DFT results

When Sc4Ti4Si3Ge [I4mm] is calculated with WC (remark: doubtful: it includes the strain energy of another functional's geometry), the ScTiSi–ScTiGe mixing energy (P4/nmm endmembers as reference) is -0.231 meV atom⁻¹.